Compound  Case  Functional  Height of Pd above the clean surface's top atoms [Å]  Displacement of Pd from the lattice site [Å]  Distance from Pd to the nearest Si [Å]  Bader charge of Pd [e]  Largest displacement of a host atom [Å]
Sc-terminated ScSi(010) surface with one Sc atom at 4.8 Å depth replaced by Pd  in the c < a < b setting  rev-vdW-DF2  -4.63  0.20  2.50  -0.55  0.08